formula  symmetry  case  theory  remark  result
pristine am-InGaZnO4 surface  -  O atom (bonded to H and O; donating an H bond to O) of intact adsorbed H2O2, surface concentration Γ = 0.86 nm⁻²  r²SCAN on r²SCAN+rVV10 geometries  one small patch, and a learned potential made the glass; at best metastable, as a reacted form is lower; less sure, as electrons probably drifted into a level that the hole pulls down  final-state Bader charge of O, including the core-hole charge -0.41 e; gain in QTAIM electron population of the adsorbate due to the core hole (exaggerates the charge transfer) 0.34
α-cristobalite SiO2(101) with 4.9 single silanols per nm²  -  surface O atom (bonded to Si, and to Mo of the adsorbate; 0.5 Å below the adsorbate-free surface's top heavy atom) beside the adsorbed product of the step O-Mo(NtBu)2(NMe2)* + H2O → O-Mo(NtBu)2(OH)* + HNMe2 (earlier: Mo(NtBu)2(NMe2)2 binds at O-H and loses NMe2 as HNMe2), coverage 0.61 per nm²  r²SCAN on r²SCAN+rVV10 geometries  the product may have lower forms  ground-state partial charge on O from Bader analysis -1.40 e; final-state Bader charge of O, including the core-hole charge -0.83 e
α-Al2O3  R-3c  Sn on Al's site, charge -1, atom: O with 3 Al at 1.79 to 1.89 Å, 1 Sn at 2.16 Å and 1 O at 2.29 Å, 2.2 Å from the defect  r²SCAN  -  ground-state q_Bader(O) -1.62 e; change in O Bader charge relative to the perfect crystal 0.05 e
monoclinic hafnia  P21/c, No. 14  (Va_Hf–H_i) defect complex, charge -1, atom: O with 1 H at 0.97 Å and 2 Hf at 2.07 to 2.14 Å, 1.0 Å from the defect  r²SCAN  -  ground-state q_Bader(O) -1.33 e; change in O Bader charge relative to the perfect crystal -0.04 e
bare Si(100), with buckled dimers (p(2×2))  -  O atom (bonded to C, and to Si of the surface; O-C 1.31 Å, O-surface Si 1.83 Å) of intact adsorbed Mo(CO)6, coverage 0.85 per nm²  r²SCAN on r²SCAN+rVV10 geometries  at best metastable, as a reacted form is lower  ground-state partial charge on O from Bader analysis -1.31 e
sinoite (disilicon dinitride oxide)  -  Va_O defect, charge +2, atom: O with 2 Si at 1.62 Å, 3.3 Å from the defect  r²SCAN  the vacancy's electrons may be shared out unevenly  ground-state q_Bader(O) -1.63 e; change in O Bader charge relative to the perfect crystal 0.01 e
β-gallium(III) oxide  C2/m, No. 12  C_i defect, charge state 0, at the O site coordinated by 3 Ga at 1.84–1.94 Å  r²SCAN  -  q_Bader(O) for one atom 1.3 Å from the defect center -1.25 e; q_Bader(Ga) for one atom 1.9 Å from the defect center 1.74 e; q_Bader(Ga) for one atom 2.0 Å from the defect center 1.82 e; q_Bader(Ga) for one atom 2.7 Å from the defect center 2.00 e; mean Bader charge on 4 O atoms at 2.8 Å from the defect centre -1.29 e; q_Bader(O) for one atom 2.9 Å from the defect center -1.31 e
clean Ir(111)  -  O atom (bonded to C) of intact adsorbed CO, surface concentration Γ = 0.98 nm⁻²  r²SCAN on r²SCAN+rVV10 geometries  -  ground-state partial charge on O from Bader analysis -1.12 e; final-state Bader charge of O, including the core-hole charge -0.70 e; gain in QTAIM electron population of the adsorbate due to the core hole (exaggerates the charge transfer) 0.87
anatase (titania)  -  H_i defect, charge state +1  r²SCAN  -  q_Bader(O) for one atom 4.4 Å from the defect center -1.15 e; mean Bader charge on 2 Ti atoms at 4.6 Å from the defect centre 2.33 e
m-phase HfO2(010) film between TiN(001) contacts with 3.7 added oxygen atoms per square nanometer  -  O atom (bonded to 3 Hf at 2.00 to 2.18 Å; 4.3 Å into the monoclinic HfO2(010) from the electrode's outer plane) in a stack  r²SCAN  one small model of the interface  Bader partial charge q of oxygen (ground state) -1.32 e; electron gain on the core-hole atom in bands within about 1 eV of the Fermi level 0.00
bare monoclinic ZrO2(-111)  -  O atom (in C5H7O2; bonded to C, and to Zr of the surface; one of 2 alike) of reacted acetylacetone (enol) (split into C5H7O2 (on Zr) and H (on O)), coverage 0.75 per nm²  r²SCAN on r²SCAN+rVV10 geometries  other products may be lower  ground-state partial charge on O from Bader analysis -1.25 e; final-state Bader charge of O, including the core-hole charge -0.75 e; gain in QTAIM electron population of the adsorbate due to the core hole (exaggerates the charge transfer) 0.20; spread of the O 1s initial-state shifts across like atoms (highest minus lowest) 0.11 eV
wurtzite ZnO  P63mc  Cu on Zn's site next to In on Zn's site, charge 0, atom: O with 3 Zn at 1.99 to 2.03 Å and 1 In at 2.07 Å, 2.1 Å from the defect  r²SCAN  -  ground-state q_Bader(O) -1.27 e; change in O Bader charge relative to the perfect crystal 0.00 e
c-indium(III) oxide  -  (W_In–O_i) defect complex, charge +3, on the In site with 6 O at 2.13 to 2.23 Å, atom: O with 1 O at 1.47 Å, 1 W at 2.02 Å and 1 In at 2.23 Å, part of the defect  r²SCAN  -  ground-state q_Bader(O) -0.61 e; change in O Bader charge relative to the perfect crystal 0.68 e
ordered Hf0.5Zr0.5O2  Pc, No. 7  Cu_Hf defect, polar orthorhombic phase, alternating Hf/Zr (001) layers, charge state -3  r²SCAN  -  mean Bader charge on 2 O atoms at 1.9 Å from the defect centre -1.27 e; q_Bader(O) for one atom 2.1 Å from the defect center -1.28 e; q_Bader(O) for one atom 2.5 Å from the defect center -1.29 e; q_Bader(O) for one atom 2.7 Å from the defect center -1.30 e; q_Bader(O) for one atom 2.9 Å from the defect center -1.33 e; q_Bader(Zr) for one atom 3.0 Å from the defect center 2.62 e